First-principles data

* Br3 N1 Sm1 Y1 in C2/m, #12: r²SCAN+rVV10 (remark: 4f levels left out) theoretical VBM–CBM gap 2.08 eV
* bismuth scandium selenide BiScSe in P4/nmm, #129: r²SCAN+rVV10 K_0 55 GPa
* intermetallic TiV2Au in Ama2, #40: r2SCAN meta-GGA main component V_zz of the EFG tensor at Ti 1.18 ×10²¹ V/m², asymmetry parameter η of the Ti EFG tensor 0.49, abs(C_Q) for Ti 7.07 MHz, highest-frequency Ti NQR line 1.48 MHz
* intermetallic CaCuSn2 in Cmcm, #63: r2SCAN meta-GGA DOS(E_F) (with SOC) 0.32 per eV per atom
* lanthanum aluminum germanide LaAl3Ge3 in R-3, #148: r2SCAN meta-GGA abs(C_Q) for Al 0.967 MHz, highest-frequency Al NQR line 0.266 MHz, main component V_zz of the EFG tensor at Ge 4.50 ×10²¹ V/m², asymmetry parameter η of the Ge EFG tensor 0.79, abs(C_Q) for Ge 21.3 MHz, highest-frequency Ge NQR line 3.37 MHz
* RhCuZn6 in Pmm2: r2SCAN meta-GGA number of electrons in occupied 4d states per Rh atom 8.9, centroid of the occupied Rh 4d PDOS (E_F = 0) -2.48 eV, number of electrons in occupied 3d states per Cu atom 9.8, centroid of the occupied Cu 3d PDOS (E_F = 0) -3.47 eV, number of electrons in occupied 3d states per Zn atom 10, centroid of the occupied Zn 3d PDOS (E_F = 0) -7.74 eV
* Br8 Na1 Sb1 Sn2 in P2/m, #10: r²SCAN+rVV10 d_NN(Sb–Br) 2.80 Å, d_NN(Sn–Br) 2.85 Å, d_NN(Na–Br) 2.90 Å
* Co2VIn in P4/mmm: r2SCAN meta-GGA saturation magnetic polarisation J_s 0.064 T, Fermi-level spin polarization 61 %
* intermetallic Rb3Au7 in Cmmm, #65: r2SCAN meta-GGA electronic DOS at the Fermi energy 0.21 per eV per atom
* rock-salt lithium bromide: r2SCAN meta-GGA K_0 28 GPa; vs lab value: bulk modulus = 23.8 GPa
* O12 P3 Ta1 Ti1 in R3c, #161: r2SCAN meta-GGA main component V_zz of the EFG tensor at Ti 0.49 ×10²¹ V/m², asymmetry parameter η of the Ti EFG tensor 0.00, abs(C_Q) for Ti 2.91 MHz, highest-frequency Ti NQR line 0.624 MHz, main component V_zz of the EFG tensor at Ta 5.19 ×10²¹ V/m², asymmetry parameter η of the Ta EFG tensor 0.00
* intermetallic Mg3Ir2Ga9 in Immm, #71: r2SCAN meta-GGA mean atoms-in-molecules (AIM) basin volume for Mg 6.5 Å3, mean atoms-in-molecules (AIM) basin volume for Ir 23.2 Å3, mean atoms-in-molecules (AIM) basin volume for Ga 18.6 Å3
* intermetallic MnPd5Zn6 in Immm, #71: r2SCAN meta-GGA mean atoms-in-molecules (AIM) basin volume for Mn 12.1 Å3, mean atoms-in-molecules (AIM) basin volume for Pd 17.1 Å3, mean atoms-in-molecules (AIM) basin volume for Zn 11.8 Å3
* Fr2NaInAs2 in Ibam: r²SCAN+rVV10 d_NN(In–As) 2.73 Å, d_NN(Na–As) 3.02 Å, d_NN(Fr–As) 3.70 Å
* Mg1 O4 Te1 in P2/c, #13: r²SCAN shifted to the HSE06 gap photon energy at which the direct absorption coefficient reaches 1 μm⁻¹ 3.81 eV, theoretical absorption onset energy minus bandgap 0.20 eV, photon energy at which the direct absorption coefficient reaches 10 μm⁻¹ 4.72 eV, absorption coefficient at 589 nm from direct transitions 0.00 per μm, theoretical maximum power conversion efficiency of a 0.5 μm thick solar cell from direct absorption 0.3 %
* GaCrS3 in Pnma: r2SCAN meta-GGA distance to the convex hull 0.0 meV atom⁻¹, cohesive energy 3.99 eV per atom, ρ_calc 3.47 g cm⁻³
* intermetallic ZrAu6Zn in C2/m, #12: r2SCAN meta-GGA theoretical VBM–CBM gap 0.00 eV
* Sr3Co(CN)3 in P63/m: r2SCAN meta-GGA mean atoms-in-molecules (AIM) basin volume for Sr 19.1 Å3, mean atoms-in-molecules (AIM) basin volume for Co 20.3 Å3, mean atoms-in-molecules (AIM) basin volume for C 11.6 Å3, mean atoms-in-molecules (AIM) basin volume for N 20.2 Å3
* lanthanum platinum germanide LaPt3Ge in Cmcm, #63: r2SCAN meta-GGA average interband ε₂ between 800 and 2500 nm 36
* rubidium uranium plutonium sulfide Rb3UPu3S8 in R-3m, #166: r²SCAN+rVV10 d_NN(U–S) 2.73 Å, d_NN(Pu–S) 2.80 Å, d_NN(Rb–S) 3.34 Å
* C8H8ClCuN2 in P-1, #2: r²SCAN+rVV10 shifted to the HSE06 gap refractive index extrapolated to infinite wavelength 1.78, electronic dielectric constant 3.18, n at 589 nm 1.83, Δn(λ → ∞) 0.370, double refraction for 589 nm light 0.408, Abbe coefficient 25
* magnesium indium antimonide Mg6In5Sb in P2/m, #10: r2SCAN meta-GGA modulus of elasticity in shear 15.3 GPa, Young's modulus 41.4 GPa, Poisson's ratio (μ) 0.35, ρ_calc 5.07 g cm⁻³, K 46.7 GPa, universal elastic anisotropy (A_U) 0.24
* ruthenium monosilicide in C2/m, #12: r2SCAN meta-GGA unscreened Drude plasma frequency ħω_p 4.66 eV, lowest unscreened intraband plasma energy over electric-field directions 4.14 eV, solar absorptance of an opaque sample 50 %, visible transmittance T_vis at a film thickness of 10 nm 27 %, average interband ε₂ between 800 and 2500 nm 19
* yttrium aluminum selenide YAlSe3 in Cmc21, #36: r²SCAN+rVV10 mean atoms-in-molecules (AIM) basin volume for Y 15.1 Å3, mean atoms-in-molecules (AIM) basin volume for Al 6.5 Å3, mean atoms-in-molecules (AIM) basin volume for Se 38.5 Å3
* intermetallic BaPdSn6 in P4/mmm, #123: r2SCAN meta-GGA ε″ (interband, 0.5 eV) 64, ε″ (interband, 0.75 eV) 49, ε″ (interband, 1 eV) 31, ε″ (interband, 1.25 eV) 33, ε″ (interband, 1.5 eV) 34, ε″ (interband, 2 eV) 28
* Y4C2F in Imma: r2SCAN meta-GGA ε″ (interband, 3 eV) 5.7, ε″ (interband, 5 eV) 5.2
* strontium chromium zirconium oxide Sr2CrZrO6 in I4/m, #87: HSE06 hybrid DFT maximum absolute site-projected moment within Cr spheres 1.67 μ_B
* titanium aluminum antimonide Ti5AlSb3 in P63/mcm, #193: r2SCAN meta-GGA main component V_zz of the EFG tensor at Al 0.12 ×10²¹ V/m², asymmetry parameter η of the Al EFG tensor 0.00, abs(C_Q) for Al 0.409 MHz, highest-frequency Al NQR line 0.123 MHz, main component V_zz of the EFG tensor at Sb -8.11 ×10²¹ V/m², asymmetry parameter η of the Sb EFG tensor 0.31
* sodium beryllium telluride Na2BeTe2 in Ibam, #72: r²SCAN+rVV10 electron effective mass 0.68 m0
* YZrFe2Ge2C in Cm: r2SCAN meta-GGA average volume per atom 15.6 A^3/atom
* Ag2 Cl1 Cs1 I2 in Cmcm, #63: r²SCAN+rVV10 number of electrons in occupied 5p states per Cs atom 6.0, normalized first moment of the occupied Cs 5p projected density of states about the VBM -7.45 eV, number of electrons in occupied 4d states per Ag atom 9.9, normalized first moment of the occupied Ag 4d projected density of states about the VBM -2.58 eV, number of electrons in occupied 5p states per I atom 5.5, normalized first moment of the occupied I 5p projected density of states about the VBM -1.41 eV
* In4 S4 Si1 in Cc, #9: r²SCAN+SOC SOC-induced valence-band spin splitting 21 meV, conduction-band spin splitting Δ_c 14 meV